CsSe (P63/m, #176) / r²SCAN / total magnetic moment per atom 0.0 μ_B/atom
RbMgSF (P63mc, #186) / r2SCAN+rVV10 / total magnetic moment per atom 0.0 μ_B/atom
PbFCl-type BaIF / r2SCAN+rVV10 / total magnetic moment per atom 0.0 μ_B/atom
CsSrPSeS3 (Pnma, #62) / r2SCAN+rVV10 / total magnetic moment per atom 0.0 μ_B/atom
LaYSi4 (P6/mmm, #191) / r²SCAN / total magnetic moment per atom 0.0 μ_B/atom
DyPd2Tl (Fm-3m, #225) / r²SCAN (remark: 4f moments left out) / total magnetic moment per atom 0.0 μ_B/atom
CaLu2Se4 (I41/amd, #141) / r2SCAN+rVV10 / total magnetic moment per atom 0.0 μ_B/atom
KCu2VSe4 (Ama2, #40) / r²SCAN / total magnetic moment per atom 0.0 μ_B/atom
Cs2Se (Pnma) / r2SCAN+rVV10 / total magnetic moment per atom 0.0 μ_B/atom
Mg2Rh5GaB2 (P4/mbm, #127) / r²SCAN / total magnetic moment per atom 0.0 μ_B/atom
NaTi3N4 (Cmmm, #65) / r²SCAN / total magnetic moment per atom 0.0 μ_B/atom
Cu2Ge4SiSe7 (Imm2, #44) / r²SCAN / total magnetic moment per atom 0.0 μ_B/atom